DFT results

- K2InGaS4 (Pc, monoclinic): WC (remark: doubtful: it includes the strain energy of another functional's geometry) mixing energy relative to KInS2 and KGaS2 in the Pna21 structure 1.938 meV atom⁻¹
- K4InGa3S8 (P1): HSEsol (remark: doubtful: it includes the strain energy of another functional's geometry) mixing energy relative to KInS2 and KGaS2 in the Pna21 structure 2.111 meV atom⁻¹